Computed values

Zn4SiGeO8 (space group F-43m) by HSE06 (remark: doubtful: it includes the strain energy of another functional's geometry) -> enthalpy of mixing ΔH_mix from the Fd-3m end members Zn2GeO4 and Zn2SiO4 3.405 meV per atom